DFT results

At the PET-OMat-S (machine-learned potential) level, Mn3Sn [P63/mmc] (+0.8% biaxial strain in the (0001) plane) shows an average volume per atom of 13 Å^3/atom.
According to PET-OMat-S (machine-learned potential), Au2PbGeSe4 [I-4] has a lowest optical-branch frequency at the BZ center (negative for an imaginary mode) of -27.31 cm-1.
According to WC, NbNi<sub>4</sub>Sn [#216] (remark: doubtful: the smearing may have much effect on the result) has an electronic density of states near the Fermi level (within about 0.2 eV) of 1.040 states/eV per atom and a highest spin moment of any atom of 0.000 Bohr magnetons.
According to DFT-PBEsol, zirconium titanate (ZrTiO<sub>4</sub>) [#13] has a unit-cell parameter a of 5.473 Å, a unit-cell edge length b of 5.490 Å, a unit-cell edge length c of 5.755 Å, a density ρ of 4.411 g cm⁻³, an average nearest-neighbor distance of 1.945 Å and an angle between the a and c axes of the conventional cell of 117.8 deg. When ZrTiO4 (orthorhombic, Pbcn) is measured, the density is 5.15 g/cm³ (theoretical density from unit cell).
At the DFT-PBE level, PbCaHf<sub>2</sub>O<sub>6</sub> [#123] shows a calculated E<sub>gap</sub> of 3.2 eV.
At the DFT-PBE level, Ti<sub>3</sub>PtPd<sub>2</sub>Ge<sub>3</sub> [#38] shows an average volume per atom of 16 Å^3/atom.
According to PW91, Cs<sub>2</sub>SnClI<sub>5</sub> [#107] (at a pressure of 2 GPa) has an average volume per atom of 38 Å^3/atom.
According to DFT (r2SCAN), Pt<sub>7</sub>Si<sub>4</sub> [#44] has an electronic density of states near the Fermi level (within about 0.4 eV) of 0.296 states/eV per atom.
At the GFN1-xTB (tight binding) level, Sn<sub>3</sub>Ge<sub>8</sub>C [#6] shows a G<sub>VRH</sub> of 20.19 GPa, a Hill Young's modulus E<sub>H</sub> of 55.43 GPa, a ν<sub>VRH</sub> of 0.373, a Vickers hardness H<sub>V</sub> from an empirical formula of 3.049 GPa, a v<sub>L</sub> (polycrystal) of 4.163 km/s and a polycrystalline transverse sound velocity of 1.876 km/s.
At the DFT-PBE level, TaRuZn<sub>2</sub> [#225] (remark: doubtful: the cell is unstable against strain in DFT) shows a C<sub>11</sub> of 151.0 GPa, a C<sub>12</sub> of 197.2 GPa and a C<sub>44</sub> of 134.8 GPa.
At the MACE-MPA-0 (machine-learned potential) level, rocksalt hafnium mononitride (+3% biaxial strain in (001), no Poisson relaxation) shows a strain energy per atom of 38.77 meV per atom and a direction-averaged in-plane stress σ<sub>ip</sub> (positive for tension) of 16.22 GPa.
At the PBE+U level, NaLiNiF<sub>4</sub> [#91] shows an E<sub>f</sub> of -2.8 eV atom⁻¹.
At the hybrid DFT (HSE06) level, RbScPBr [#160] shows a calculated E<sub>gap</sub> of 3.0 eV.
According to DFT-PBE, monoclinic HfO2 [P21/c] (-1.2% biaxial strain in the (001) plane) has a CBM effective mass of 1.33 m_0.
According to PBE+D3(BJ), 1T-tin(IV) selenide [#164] ((0001)-plane biaxial strain: -2%) has a unit-cell parameter a of 3.758 Å, a unit-cell edge length c of 6.123 Å, a density ρ of 6.135 g cm⁻³, an average nearest-neighbor distance of 2.706 Å, a shortest Sn–neighbor distance in the first coordination shell of 2.706 Å and a maximum first-shell Sn–neighbour separation r<sub>max</sub> of 2.706 Å. Measurements on unstrained SnSe2 (P-3m1) find a = 3.81, c = 6.14 Å (single crystal). Measurements on unstrained SnSe2 (trigonal, P-3m1) find a density of 6.01 g/cm³.
At the DFT-PBEsol level, Ga<sub>3</sub>AlN<sub>4</sub> [#6] ((001)-plane biaxial strain: -1%) shows a unit-cell parameter a of 5.090 Å, a unit-cell edge length b of 3.132 Å, a unit-cell edge length c of 5.512 Å, a density ρ of 5.521 g cm⁻³, an average nearest-neighbor distance of 1.911 Å and a shortest Ga–neighbor distance in the first coordination shell of 1.927 Å.